Computed values

Calculations on Ag2PtH4 (I4/mmm) with GGA-PBEsol yield a heat of formation of 0.09 eV per atom. With MACE-MPA-0 (machine-learned potential), we obtain for Zn2Mg2TeSe3 (R3m) a heat of formation of -0.86 eV per atom. Calculations on rhombohedral In2ZnS4 (R3m) with PET-MAD-S 1.6+D3(BJ) (machine-learned potential) yield a heat of formation of -0.85 eV per atom. Calculations on HfIn2Sc4MgO12 (C2) with LDA (remark: doubtful: it includes the strain energy of another functional's geometry) yield a heat of formation of -3.09 eV per atom. With GGA-PBEsol, we obtain for Te2MoO9 (P-3m1) a heat of formation of -1.19 eV per atom. Calculations on Ga4TeSe3 (Cm) with r2SCAN+D3(BJ) yield a heat of formation of -0.60 eV per atom. With GGA-PBE, we obtain for Sn2K2AsSb (P3m1) a heat of formation of -0.36 eV per atom. With PW91, we obtain for WMoO6 (P4mm) a heat of formation of -2.14 eV per atom.